Computed values

With hybrid DFT (HSE06), we obtain for the N–N complex (N$_{\mathrm{O}}$–N$_{\mathrm{O}}$) in ferroelectric orthorhombic HfO$_2$ (charge +1, spin 1/2, on the O site with 3 Hf at a mean 2.10 Å and the O site with 3 Hf at a mean 2.10 Å, about C1 symmetry, nucleus: Hf with 5 O at 2.03 to 2.19 Å and 2 N at 2.05 to 2.19 Å, 2.05 Å from the atom with the most spin) (remark: the electron may be partly the host's own; the isotropic part lacks core polarization) an isotropic hyperfine coupling constant of ¹⁷⁷Hf of -13.9 MHz and an axial part (A∥ − A$_{iso}$)/2 of the ¹⁷⁷Hf hyperfine tensor of 1.42 MHz.